Calculated properties

HfZrO₄ (Pc, monoclinic), hafnium-site platinum (Pt_{Hf}), polar orthorhombic phase, Hf and Zr in alternate (001) planes, charge -1, spin 1/2, about C1 symmetry, nucleus: O with 2 Zr at 2.06 to 2.16 Å and 1 Hf at 2.10 Å, 2.63 Å from the atom with the most spin; HSE; principal ¹⁷O hyperfine value (smallest in size): -18.8 MHz; principal ¹⁷O hyperfine value (middle in size): -18.9 MHz; principal ¹⁷O hyperfine value (largest in size): -39.2 MHz; core-polarization part of the isotropic ¹⁷O hyperfine coupling: 5.18 MHz
alpha-Al₂O₃ (R3̄c, rhombohedral), fluorine-hafnium pair (F_{O}–Hf_{Al}), charge -1, spin 1/2, about C1 symmetry, nucleus: O with 3 Al at 1.82 to 1.99 Å and 1 Hf at 2.12 Å, 2.12 Å from the atom with the most spin; HSE; principal ¹⁷O hyperfine value (smallest in size): -4.26 MHz; principal ¹⁷O hyperfine value (middle in size): -5.03 MHz; principal ¹⁷O hyperfine value (largest in size): -24.5 MHz; core-polarization part of the isotropic ¹⁷O hyperfine coupling: 3.75 MHz
monoclinic HfO2 (P21/c), C on O's site next to Sc on Hf's site, charge +2, spin 1/2, on the O site with 3 Hf at a mean 2.08 Å, about C1 symmetry, nucleus: O with 4 Hf at 2.11 to 2.29 Å, 2.54 Å from the atom with the most spin; HSE; principal ¹⁷O hyperfine value (smallest in size): -7.89 MHz; principal ¹⁷O hyperfine value (middle in size): -8.07 MHz; principal ¹⁷O hyperfine value (largest in size): -16.6 MHz; core-polarization part of the isotropic ¹⁷O hyperfine coupling: 1.79 MHz
bixbyite In₂O₃ (Ia3̄, cubic), nitrogen-vacancy pair (N_{O}–V_{In}), charge +1, spin 1/2, on the In site with 6 O at a mean 2.19 Å, about C1 symmetry, nucleus: O with 1 N at 1.36 Å and 2 In at 2.30 to 2.33 Å, 1.36 Å from the atom with the most spin, mean of 2 alike; HSE (remark: this charge is never the stable one); principal ¹⁷O hyperfine value (smallest in size): 6.28 MHz; principal ¹⁷O hyperfine value (middle in size): 9.20 MHz; principal ¹⁷O hyperfine value (largest in size): -57.1 MHz; core-polarization part of the isotropic ¹⁷O hyperfine coupling: 15.7 MHz
baddeleyite (ZrO₂), aluminum-silicon pair (Al_{Zr}–Si_{Zr}), charge 0, spin 1/2, about C1 symmetry, nucleus: O with 1 O at 2.12 Å and 3 Zr at 2.16 to 2.22 Å, with the most spin; HSE (remark: a lower, rearranged state exists); principal ¹⁷O hyperfine value (smallest in size): 7.62 MHz; principal ¹⁷O hyperfine value (middle in size): 8.79 MHz; principal ¹⁷O hyperfine value (largest in size): -267 MHz; core-polarization part of the isotropic ¹⁷O hyperfine coupling: 79.3 MHz
zircon-type HfSiO₄, lanthanum-lanthanum pair (La_{Hf}–La_{Hf}), charge 0, spin 1, about C1 symmetry, nucleus: O with 1 Si at 1.61 Å and 2 La at 2.35 to 2.39 Å, 5.57 Å from the atom with the most spin; HSE (remark: the defect's images may have set the spin's place); principal ¹⁷O hyperfine value (smallest in size): 16.9 MHz; principal ¹⁷O hyperfine value (middle in size): 17.6 MHz; principal ¹⁷O hyperfine value (largest in size): -70.6 MHz; core-polarization part of the isotropic ¹⁷O hyperfine coupling: 24.8 MHz
β-Ga₂O₃ (C2/m, monoclinic), gallium-site palladium (Pd_{Ga}), charge -1, spin 1, on the Ga site with 6 O at a mean 2.00 Å, about Cs symmetry, nucleus: O with 3 Ga at 1.84 to 2.03 Å and 1 Pd at 2.17 Å, 2.17 Å from the atom with the most spin, mean of 3 alike; HSE; principal ¹⁷O hyperfine value (smallest in size): -24.3 MHz; principal ¹⁷O hyperfine value (middle in size): -24.4 MHz; principal ¹⁷O hyperfine value (largest in size): -47.0 MHz; core-polarization part of the isotropic ¹⁷O hyperfine coupling: 5.62 MHz